Calculated properties

[DFT (r2SCAN)] AlB2N3 (space group P3m1, trigonal), +0.5% uniaxial strain along [11-20]: a-axis length = 2.753 Å, c = 6.760 Å, mass density = 3.381 g/cm³, mean NN distance = 1.592 Å, shortest N nearest-neighbour distance = 1.522 Å, strain averaged over the two transverse directions = -0.094 %